DFT results

| crystal | case | theory | remark | Marcus capture barrier (hole capture at charge 0) [eV] |
|---|---|---|---|---|
| c-Si | Ir_Si defect, overall spin moment 0 μB when the defect charge is +1, 1 μB when it is 0 | DFT-r2SCAN | the carrier changes its orbital on the way; such barriers missed their lab check, and real ones can be far lower | 0.29 |